Crystal, Case, Functional, Remark, "C 1s BE (vs. E_vac of the adsorbate-free surface, one-point calibration to experiment) [eV]"
amorphous SiO2 with 4.1 OH per nm², "C atom (in a molecule with no bond to the surface; bonded to 2 C and F; one of 2 alike) of intact adsorbed hexafluorobutadiene, coverage 0.69 per nm²", r²SCAN ΔSCF on r²SCAN+rVV10 geometries, "its lab check passed, but had no case like this; one small patch, and a learned potential made the glass; the surface is metastable, as it has a lower form", 293.40